Simulation summary

beta-Ga2O3, hafnium-lithium pair (HfGa–LiGa), charge +1, spin 1, on the Ga site with 4 O at a mean 1.84 Å and the Ga site with 6 O at a mean 2.00 Å, about C1 symmetry, nucleus: Ga with 6 O at 1.92 to 2.09 Å, 2.02 Å from the atom with the most spin / HSE / ⁶⁹Ga quadrupolar coupling constant CQ: 13.0 MHz / nuclear quadrupole coupling asymmetry η: 0.43 / spin-up minus spin-down electron count in the atom's Voronoi cell: -0.007 electrons / l = 0 projected spin population in the atom's PAW sphere: -0.004 electrons / p-projected spin magnetization within the atom's PAW sphere: -0.007 electrons
GaN, substitutional molybdenum on the gallium site (MoGa), charge +2, spin 1/2, about Cs symmetry, nucleus: Ga with 4 N at 1.92 to 2.01 Å, 3.26 Å from the atom with the most spin, mean of 2 alike / PBEsol on HSE06 geometries / ⁶⁹Ga quadrupolar coupling constant CQ: 24.4 MHz / spin-up minus spin-down electron count in the atom's Voronoi cell: 0.013 electrons